DFT results

According to PBEsol, a neutral vacancy on the Ti sublattice (site 3 of 3) in RbTi₅Se₈ (C2/m, No. 12) (vs. pure elements, 28 atoms/cell) (remark: doubtful: it relaxed to a cell whose proportions differ from the given one's by over 8%) has a formation energy of 2.51 eV.
At the r²SCAN level, a (110)-oriented surface of Sc₂Cu₂Sn (Cmmm, No. 65) (thickness t = 3.9 Å) shows an average nearest-neighbor distance of 2.672 Å, a slab thickness between the outermost nuclei of 2.158 Å and a shortest interatomic distance of 2.654 Å.
At the HSE06 level, MgCu2 (P63/mmc) shows a density of states within about 0.4 eV of the Fermi energy of 0.291 states/eV per atom.
At the LDA level, a C-on-N substitution in InGaNAs (Pmc2₁, No. 26) (substituted fraction x = 1/8) (remark: doubtful: it includes the strain energy of another functional's geometry) shows an energy of substitution of 3.08 eV.
According to r²SCAN, ordered Hf₀.₅Ti₀.₅PdCuAl (P-4m2, No. 115) has a density of states within about 0.4 eV of the Fermi energy of 0.416 states/eV per atom.
At the WC level, a (11-20)-oriented surface of SrAgCu (P-6m2, No. 187) (thickness t = 13.4 Å) shows an electron work function of 3.22 eV.
According to MEAM (force field), CoPt₃ (P4/mmm, No. 123) has a stiffness matrix element C44 of 104.4 GPa, a Poisson's ratio from the Hill-averaged bulk and shear moduli of 0.363, a polycrystalline longitudinal sound velocity of 4.379 km s⁻¹, a polycrystalline transverse sound velocity of 2.030 km s⁻¹ and a θ_D^el of 280.6 K.
According to PBEsol, a neutral vacancy on the Bi sublattice (5-fold site) in a sheet of Bi₂Te₃ (30 atoms/cell) has a valence band maximum below the vacuum level of 4.52 eV.
At the PET-OMat-S+D3(BJ) (machine-learned potential) level, BiSb₅Se₄S₂Te₃ (P1, No. 1) shows an average volume per atom of 28.0 Å³/atom.
At the MACE-MPA-0 (machine-learned potential) level, ordered Ta₀.₂₅Nb₀.₇₅NO (Cm, No. 8) shows a polycrystalline transverse sound velocity of 3.159 km s⁻¹ and a θ_D^el of 439.0 K.
At the r²SCAN+D3(BJ) level, a Cl-on-S substitution (site 1 of 2) in ordered PtSSe₀.₅Te₀.₅ (P2₁/m, No. 11) (substituted fraction x = 1/8) shows a unit-cell parameter a of 5.296 Å, a cell length b of 3.725 Å, a c-axis length of 12.87 Å, an average distance from the dopant site to its 3 nearest neighbors of 2.579 Å and a relative change in volume per atom of -0.265 %.
At the HSE06 level, CoAlGe (P4/nmm) shows a density of states within about 0.4 eV of the Fermi energy of 0.257 states/eV per atom, a spin polarization near the Fermi level of 5.35 % and a largest atomic spin magnetic moment of 0.876 μB.